Simulation summary

* triclinic C₁₀H₈ClN₃O₄ (P1̄, no. 2): r2SCAN+rVV10 shifted to the HSE06 gap a-axis refractive index at 589 nm 1.52, index of refraction at 589 nm almost perpendicular to the ab-plane 2.06, principal refractive index at 589 nm (25° from b) 2.51
* orthorhombic CsNbB₂O₆ (Pmn2₁, no. 31): r2SCAN ΔE(VB1–VB2) 0.00 eV
* tetragonal Ca₂YCu₂ (P4/mbm, no. 127): r2SCAN mean net atomic charge of Ca from Bader analysis 1.27 e, mean net atomic charge of Y from Bader analysis 0.61 e, mean net atomic charge of Cu from Bader analysis -1.58 e
* orthorhombic BaCu₂Te₂ (Pnma, no. 62): r2SCAN+rVV10 EFG tensor eigenvalue Vzz for Ba -3.52 ×10²¹ V/m², EFG asymmetry parameter η at the Ba site 0.43, absolute value of the nuclear quadrupole coupling constant of barium 20.1 MHz, highest NQR transition frequency for Ba 10.4 MHz
* orthorhombic Ca₃Al₁₁ (Immm, no. 71): r2SCAN mean Bader atomic volume of calcium 14.2 Å³, mean Bader atomic volume of aluminum 21.9 Å³
* Ba9Ge4O (I4/m): r2SCAN ab-plane hole mass 1.4 m_0, hole mass parallel to the c-axis 0.84 m_0
* Mg4Pt2Zn (R-3m): r2SCAN bare conduction-electron plasma energy Ep 5.41 eV, minimum unscreened plasma energy over polarizations 4.14 eV, lowest plasmon energy 12.71 eV, Q_LSP (−ε′/ε″) at 633 nm 1.0, percentage of solar radiation absorbed by an opaque slab 29 %, visible light transmittance of a 10 nm film 29 %
* monoclinic AgMoO₃F (P2₁/m, no. 11): r2SCAN per-atom electron population of the occupied Ag(4d) states 9.8, occupied Ag 4d band center relative to the valence band maximum -1.19 eV, per-atom electron population of the occupied Mo(4d) states 3.4, occupied Mo 4d band center relative to the valence band maximum -5.08 eV, per-atom electron population of the occupied O(2p) states 4.7, occupied O 2p band center relative to the valence band maximum -3.57 eV
* orthorhombic ZrTi₂Sn (Cmcm, no. 63), 119Sn nuclear gamma resonance (NGR) spectrum: r2SCAN tin isomer shift referenced to SnO₂ or CaSnO₃ 1.69 mm/s, ΔEQ(Sn) 0.08 mm/s, EFG tensor eigenvalue Vzz for Sn -1.01 ×10²¹ V/m², EFG asymmetry parameter η at the Sn site 0.11
* trigonal PbBiMnO₆ (P3̄1c, no. 163): HSE06 theoretical VBM–CBM gap 0.20 eV
* Li3MnTi2S6 (C2/m): r2SCAN+SOC magnetocrystalline anisotropy K 0.0083 MJ/m³, E_MAE 0.010 meV per magnetic atom
* tetragonal Sc₂NiCuC (P4/mmm, no. 123): r2SCAN absorptive part of the interband relative permittivity at 3 eV 9.1, absorptive part of the interband relative permittivity at 5 eV 7.4
* orthorhombic K₅Li₂EuF₁₀ (Pnma, no. 62): HSE06 theoretical minimum vertical gap between the valence and conduction bands 5.10 eV
* orthorhombic Ca₃ZnGa₂ (Cmmm, no. 65): r2SCAN bulk elastic modulus 40 GPa
* tetragonal Cs₂RbPb₂Cl₇ (I4/mmm, no. 139): HSE06 theoretical VBM–CBM gap 3.17 eV
* VWO4 (I41md): r2SCAN+U ab-plane hole mass 1.7 m_0, hole mass parallel to the c-axis 4.8 m_0